Computed values

Bi2Pb2RbCs (space group Imm2) by r2SCAN+rVV10 => modulus of the rubidium nuclear quadrupole coupling e²Qq/h 0.589 MHz, highest Rb NQR frequency 0.300 MHz, electric field gradient Vzz at Pb -43.3 ×10²¹ V/m², (Vxx − Vyy)/Vzz at the Pb site 0.38, electric field gradient Vzz at Bi 59.5 ×10²¹ V/m², (Vxx − Vyy)/Vzz at the Bi site 0.52
BaCoPuS3 (space group Cmcm) by r2SCAN => modulus of the cobalt nuclear quadrupole coupling e²Qq/h 28.8 MHz, highest Co NQR frequency 6.05 MHz